| Formula | System | Method | Remark | Result |
|---|---|---|---|---|
| N<sub>2</sub>O* → NO* + N* on Ru(0001) at a MeCp precoverage of 1.9 nm⁻² | periodic surface cell of 1.59 square nanometres | RPBE//rev-vdW-DF2 | not checked against measurements | reaction energy (each species adsorbed separately) -2.23 eV |
| surface reaction HCOOH* → HCO* + OH* on the (111) facet of Rh precovered with 1.9 acac nm⁻² | 1.57 nm² cell, acac: acetylacetonate | rev-vdW-DF2 | not checked against measurements | reaction energy (each species adsorbed separately) -0.07 eV |
| otherwise clean Ge(001)-2×1 | reaction GaCH3* → Ga* + CH3* (decomposition of an adsorbed fragment; the group's CH3 moves to a surface Ge atom that is three or more bonds from its site) bridging neighbouring atoms of two dimers in one row (Ge and Ge), 2.56 nm² cell | HSE06-D3(BJ)//r2SCAN+rVV10 | not checked against measurements | reaction energy -0.28 eV; reaction energy (to the product, at the best site found) -0.80 eV |
| the reaction SiH2I2* → SiHI2* + H* on Ru/Si-terminated CsCl-type RuSi(110) precovered with 14.4 Si per nm² | 0.97 nm² cell | r2SCAN+rVV10//rev-vdW-DF2 | not checked against measurements; the surface itself rearranges | reaction energy (each species adsorbed separately) -0.51 eV |
| loss of one H atom from adsorbed CNH<sub>2</sub> to the Co/Si-terminated CoSi<sub>2</sub>(110) surface, leaving CNH* and H* | - | RPBE//rev-vdW-DF2 | not checked against measurements | reaction energy (each species adsorbed separately) 0.16 eV |
| the reaction CC(O)CCO* → CC(C)O* + CO* on Ir(100) | - | optB88-vdW//rev-vdW-DF2 | not checked against measurements | reaction energy (each species adsorbed separately) -0.77 eV |
| Si<sub>3</sub>H<sub>8</sub>_ads + Br_ads → SiH<sub>3</sub>SiH<sub>2</sub>SiH<sub>2</sub>_ads + HBr_ads on the Si-terminated tetragonal MoSi<sub>2</sub>(112) surface pre-covered by 6.5 bromine atoms per square nanometre | periodic surface cell of 1.24 square nanometres | r2SCAN+rVV10//rev-vdW-DF2 | not checked against measurements; the surface itself rearranges; the layer rearranges into a higher form than its reference, and a lower one may exist; the layer has a lower arrangement that the search missed | reaction energy (each species adsorbed separately) 0.98 eV |
| the reaction Ti(CH2)Cl3* → TiCl3* + CH2* on Si/Ti-terminated Ti5Si3(0001) | - | optB88-vdW//rev-vdW-DF2 | this method puts whole depositions too far uphill; the program warned about an electronic state | reaction energy (each species adsorbed separately) -1.25 eV |